Computed values

- monoclinic hafnia, complex formed by magnesium on the hafnium site and silicon on the hafnium site, charge -1, spin 1/2, about C1 symmetry, nucleus: Hf with 7 O at 2.06 to 2.24 Å, 3.06 Å from the atom with the most spin: r2SCAN on HSE06 geometries (remark: this charge is never the stable one; the isotropic part lacks core polarization) isotropic ¹⁷⁷Hf hyperfine coupling a -9.41 MHz, axial ¹⁷⁷Hf hyperfine coupling b (A∥ = a + 2b) -0.45 MHz